DFT results

Calculations on a C atom (in a molecule with no bond to the surface; bonded to 2 H and 2 C) of intact adsorbed (3-aminopropyl)triethoxysilane on a-SiO2 (4.1 OH/nm²) (adsorbate coverage of 0.69 per nm²) with r2SCAN ΔSCF on r2SCAN+rVV10 geometries (remark: not checked against measurements; one small patch, and a learned potential made the glass; the surface is metastable, as it has a lower form) yield a core-level C 1s binding-energy shift (relative to C bonded to 2 H and 2 C in gaseous APTES) of 0.46 eV, an initial-state part of the C 1s shift (relative to C bonded to 2 H and 2 C in gaseous APTES) of 1.02 eV and a final-state (screening) part of the C 1s shift (relative to C bonded to 2 H and 2 C in gaseous APTES) of -0.56 eV.